Calculated properties

Formula; Method; Remark; Calculated Tauc gap energy ET [eV]; Refractive index at 633 nm
amorphous Si39.3La2.1O12.3N46.3; r2SCAN+U with HSE06's shift; a learned potential made the glass; 4.731; 1.978
amorphous Si66Ba20La8Al6 oxynitride with 17% N; r2SCAN+U with HSE06's shift; a learned potential made the glass; 5.355; 1.709